A gain peak (mostly the umbrella of CH3 bonded to Si) in the infrared difference spectrum (after less before, reacting groups only, field normal to the surface, 20 cm-1 line width) of the step O-H* + SiMe3(OEt) → O-SiMe2(OEt)* + CH4 on α-cristobalite SiO2(101) slab bearing 4.9 single silanols (≡Si-OH) per square nanometer of surface (cell area 1.6 nm²) was studied in r2SCAN+rVV10 (remark: such values missed their lab check in r2SCAN+rVV10; the product may have lower forms), where its harmonic vibrational frequency equals 1280 cm⁻¹.